Q: What does optB88-vdW//rev-vdW-DF2 give for the surface reaction NH2* + O* ⟶ NH* + OH* on the Rh(100) slab (remark: not checked against measurements)?
A: The reaction energy (each species adsorbed separately) is -0.16 eV.